DFT results

compound & space group & system & functional & largest lasting magnetic moment of any d shell in the paramagnetic regime [Bohr magnetons] & maximum equal-time d-shell moment [Bohr magnetons] & effective mass enhancement \\
\hline
Al$_{8}$NiTa$_{2}$Ti & Fmmm & Fmmm order with 80% unlike pairs & PBEsol+DMFT & 0.153 & 1.639 & 1.088 \\
Co3Cu2 & R-3m & - & PBEsol+DMFT & 0.763 & 1.603 & 2.110 \\